formula	symmetry	system	theory	remark	result
β-Si3N4(0001) with 6.0 F and 6.0 NH per nm²	-	Al atom (bonded to 3 C, and to F of the surface) of intact adsorbed AlMe3, coverage 0.67 per nm²	HSE06 ΔSCF on r2SCAN+rVV10 geometries	not checked against measurements; at best metastable, as a reacted form is lower	core-level shift (CLS) of Al 2p3/2 relative to aluminum coordinated to 3 C in the free AlMe3 molecule -1.44 eV
In_Ru in a-Ru₈₀P₂₀	-	site average	r2SCAN	not checked against measurements; a learned potential made the glass	formation energy of the substitutional atom, bulk In and Ru references 0.21 eV
amorphous oxide of In and Ga in the atomic ratio 1:1	-	Ga atom (bonded to 4 O; 3.19 Å from the defect) at an O vacancy with one H 2.5 Å away (charge -1; as H on metal; the missing O was bonded to 3 In; the metals nearest to the vacant site are In at 1.6 Å, In at 1.9 Å, In at 2.2 Å, Ga at 3.2 Å and In at 3.5 Å)	r2SCAN	such values missed their lab check; a learned potential made the glass; metals trap two of the electrons, and in HSE06 such forms are almost never as stable as charge +1	NQCC C_Q for Ga-71 19.2 MHz; asymmetry ηQ of the quadrupole coupling tensor 0.42
baddeleyite-type HfO₂	-	indium at the hafnium position next to carbon at the oxygen position, charge 0, spin 1/2, on the O site with 3 Hf at a mean 2.08 Å, about C1 symmetry, nucleus: O with 3 Hf at 2.13 to 2.18 Å and 1 In at 2.42 Å, 2.87 Å from the atom with the most spin	PBEsol on HSE06 geometries	the sign means little, as η is near 1	¹⁷O quadrupole coupling constant -0.46 MHz
NH₂/H-terminated Si(100)-(2×1) (one of each per dimer, all NH₂ on the same side of the dimer row)	-	band of the twist of CH2 bonded to C and N (mixed with the wag of CH2 bonded to C and N; 3 modes per cell) at the reacting site after the step N-H* + Hf(NEtMe)4 → N-Hf(NEtMe)3* + HNEtMe, lateral cell size 1.2 nm²	r2SCAN+rVV10	the product may have lower forms	harmonic wavenumber of the lowest mode in the band 1320 cm⁻¹; highest harmonic frequency in the band 1334 cm⁻¹
gaseous MgCl(NEt2)	-	name: chloro(diethylamido)magnesium	G0W0@ωB97X-D3(BJ)//ωB97X-D3(BJ)	not checked against measurements	binding energy of occupied level 14, counted from the highest, with levels of like energy grouped 20.4 eV; binding energy of occupied level 15, counted from the highest, with levels of like energy grouped 23.0 eV; binding energy of occupied level 16, counted from the highest, with levels of like energy grouped 23.7 eV; binding energy of occupied level 17, counted from the highest, with levels of like energy grouped 24.7 eV; binding energy of occupied level 18, counted from the highest, with levels of like energy grouped 27.1 eV
beta-Ga2O3	C2/m	Li on Ga's site next to Zn on Ga's site, charge 0, spin 1/2, on the Ga site with 4 O at a mean 1.84 Å and the Ga site with 4 O at a mean 1.84 Å, about C1 symmetry, nucleus: O with 2 Ga at 1.87 to 1.98 Å and 1 Li at 1.93 Å, with the most spin	r2SCAN on HSE06 geometries	in a test radical the isotropic part was over 25% off the all-electron value	¹⁷O A_iso -106 MHz; anisotropic ¹⁷O hyperfine coupling constant b (A∥ = a + 2b) -95.1 MHz
reaction Hf(N(CH3)2)3Cp(NH)* → Hf(HN(CH3)2)(N(CH3)2)2CpN* on Hf/N-terminated HfN(100)	-	-	optB88-vdW//rev-vdW-DF2	the same calculation in rev-vdW-DF2 missed its lab check	reaction barrier measured from the adsorbed reactant 2.86 eV
Et3Ga on the bare (111) face of Ni	-	adsorbed without dissociation, 1.20/nm²	r2SCAN+rVV10	at best metastable, as a reacted form is lower in r2SCAN+rVV10	min. d(Ga–Ni), adsorbate Ga to surface Ni 2.44 Å; min. d(C–Ni), adsorbate C to surface Ni 2.32 Å; largest change in gallium-carbon bond length on adsorption 0.132 Å; largest change in carbon-hydrogen bond length on adsorption 0.024 Å
OH-terminated α-cristobalite SiO₂(101) with 4.9 single Si-OH groups per nm²	-	band of the Si-O stretch of OH bonded to Hf and Si (mixed with the torsion of OH bonded to Si; 2 modes per cell) at the reacting site before the step Hf-O-H* + AlMe3 → Hf-O-AlMe2* + CH4 (earlier: HfCl4 binds at O-H and loses Cl as HCl, then H2O replaces the grafted group's Cl with OH, releasing HCl (three times)), lateral cell size 1.6 nm²	PBEsol	not checked against measurements	surface-normal component of the infrared intensity per cell 43 km/mol
Al3Li	Pm-3m	rearranged defect that began as N on Al's site	PBEsol	not checked against measurements; a host atom left its site as it relaxed; may not be converged with the cell's size	defect formation energy relative to the lowest-energy N site at the Al-rich limit where a native defect becomes spontaneous 0.83 eV; defect formation energy relative to the lowest-energy N site at the Li-rich limit where a native defect becomes spontaneous 0.72 eV; defect formation energy relative to the lowest-energy N site, with chemical potentials halfway between their extremes 0.77 eV
β-ZrF₄(100) + 1 ZrF₄ unit	-	reaction Zr(CF3COO)3* + F* → ZrF(CF3COO)3(g) at the added Zr atom (originally bonded to 6 F), lateral cell area of 1.54 nm²	RPBE//r2SCAN+rVV10	not checked against measurements	energy to desorb the etch product -0.05 eV
monoclinic ZrO₂	P2₁/c	yttrium at the zirconium position next to titanium at the zirconium position, charge 0, spin 1/2, about C1 symmetry, nucleus: O with 1 Ti at 1.86 Å, 1 Zr at 2.14 Å and 1 Y at 2.47 Å, 2.33 Å from the atom with the most spin	HSE06	a lower, rearranged state exists	¹⁷O A_iso -30.9 MHz; anisotropic ¹⁷O hyperfine coupling constant b (A∥ = a + 2b) -34.3 MHz; ¹⁷O quadrupole coupling constant -3.25 MHz; asymmetry of the EFG tensor 0.88; Voronoi spin population of the atom 0.210 electrons; s-orbital spin population in the atom's PAW sphere 0.005 electrons
reaction MoO2(acac)2* → MoO(acac)2* + O* on Mo(110) precovered with 1.7 acac per nm²	-	1.75 nm² cell, acac: acetylacetonate	r2SCAN+rVV10//rev-vdW-DF2	the same calculation in rev-vdW-DF2 missed its lab check on clean surfaces' barriers; the saddle has no imaginary mode on a rigid slab; the layer rearranges into a higher form than its reference, and a lower one may exist; the search may have missed a lower arrangement of the layer	reaction barrier measured from the adsorbed reactant 0.85 eV; TS energy vs. gas-phase reactant -5.32 eV; difference in gas-referenced transition-state energy between the covered and clean surfaces (covered − clean) 1.11 eV
substitutional Co on Si sites at the (113) twin boundary of C54-TiSi₂	-	solute coverage of one atom per 0.72 nm², a < b < c setting	r2SCAN	not checked against measurements; the fracture surfaces are metastable; a lower, rearranged form isn't counted; may depend strongly on the coverage	effect of solute on work of separation, per solute atom, Rice-Wang (positive = cohesion-enhancing, negative = embrittling), without solute rearrangement to other surface sites 0.86 eV; work of separation with solute minus that without, per area (solute not moved to another surface site after cleavage) 0.19 J/m2; surface binding energy of the solute with respect to a substitutional site in bulk TiSi₂, solute left in place on cleavage, negative for binding -1.65 eV
elementary step SiH₃Cl* → SiH₂Cl* + H* on the F-precovered (5.1 per nm²) Si-terminated IrSi(011) surface, axes b < a < c	-	simulation cell of 1.57 nm² in the surface plane	rev-vdW-DF2	not checked against measurements; it may split as it lands	energy change of the surface reaction, each species adsorbed on its own -1.25 eV
amorphous phase of In-Ga-Zn-O with 2:1:2 cation stoichiometry	-	Ga atom (bonded to 5 O; 3.89 Å from the defect) at interstitial H (charge +1; as a hydroxyl; nearest metals Ga at 2.4 Å, Zn at 2.4 Å, Ga at 2.9 Å, Zn at 3.0 Å and In at 3.3 Å)	LAK on r2SCAN geometries	such values missed their lab check; a learned potential made the glass	NQCC C_Q for Ga-71 -18.1 MHz
Ru(0001), with a quarter layer of O in hcp hollows (2×2)	-	N atom (bonded to 2 H and C, and to Ru of the surface) of intact adsorbed (3-aminopropyl)triethoxysilane, coverage 0.57 per nm²	r2SCAN ΔSCF on r2SCAN+rVV10 geometries	its lab check passed, but had no case like this	binding energy of the N 1s photoemission line (zero at the Fermi level, calibrated using one measured line) 399.68 eV
adsorbed CH₃NHCH₂CH₂N(CH₃)CH₃ on Al-terminated Ni₂Al₃(10-11)	-	-	RPBE//rev-vdW-DF2	the same calculation in rev-vdW-DF2 missed its lab check	adsorption energy ΔE_ads (exothermic negative) -0.51 eV; formation energy relative to CH₄(g), NH₃(g) and H₂(g) 5.57 eV
cleavage of the Ti–O bond by aqueous OH⁻ in the Ti(OH)₂F-OTi(OH)₃ cluster model of TiO₂	-	with 3 extra water molecules treated explicitly, 1 mol L⁻¹ etchant, via hydrolysis	ωB97M-V/SMD//B3LYP-D4	this method missed its lab check; includes the metal's uptake of water; the metal may hold too few waters; forms with a further bridge, which can be much lower, were left out	ΔG(separated reactants → reactant complex) at 25 °C -54.3 kJ/mol; Gibbs energy of activation Δ‡G from separated reactants (titanium–oxygen bond cleavage, T = 25 °C) -18.4 kJ/mol
excess Au atom in non-crystalline Al₂O₃	-	charge state +1, EF at midgap, averaged over the lowest-energy site of each cell	PBEsol on r2SCAN geometries	not checked against measurements; a learned potential made the glass	dissolution energy relative to bulk Au 2.41 eV; solution energy relative to an isolated Au atom -1.32 eV
substitutional nitrogen (N_O) with additional hydrogen near the a-Al₂O₃/a-In₃GaZn₂O₈ heterointerface	-	z = 0.1 Å into amorphous In₃GaZn₂O₈, with z = 0 at interface 1	HISS	one site in one model; includes a wider rearrangement of the stack; its depth differs with its charge; the passivant doesn't stay bonded at the defect; not checked against measurements	binding energy Eb referenced to an isolated H atom, positive for a bound state, with the defect charge unchanged at +5 3.84 eV
HCOO on Rh(100)	-	simulation cell of 1.16 nm² in the surface plane	optB88-vdW//rev-vdW-DF2	-	average formation energy per adsorbate at a coverage of 0.9 nm⁻², relative to gas-phase H₂O, CH₄ and H₂ 0.87 eV; average formation energy per adsorbate at a coverage of 2.6 nm⁻², relative to gas-phase H₂O, CH₄ and H₂ 0.84 eV; average formation energy per adsorbate at a coverage of 4.3 nm⁻², relative to gas-phase H₂O, CH₄ and H₂ 0.82 eV; average formation energy per adsorbate at a coverage of 5.2 nm⁻², relative to gas-phase H₂O, CH₄ and H₂ 0.81 eV; average formation energy per adsorbate at a coverage of 6.9 nm⁻², relative to gas-phase H₂O, CH₄ and H₂ 0.84 eV; average formation energy per adsorbate at a coverage of 7.7 nm⁻², relative to gas-phase H₂O, CH₄ and H₂ 1.12 eV
monolayer ZrS2 on a polar monolayer of α-In2Se3-type Al2Se3	-	1×1 on 1×1 cells, the polar layer strained to fit, the polar layer's dipole towards ZrS2, which lies on its fourfold side	optB86b-vdW	not checked against measurements; rough, as the gap is nearly or fully closed	VBO (ZrS₂ − polar layer) -1.139 eV; ZrS₂ VBM with respect to the vacuum level below the polar layer -7.444 eV; conduction band offset of ZrS₂ relative to the polar layer -1.577 eV; E_CBM(ZrS₂) − E_vac(below the polar layer) -6.347 eV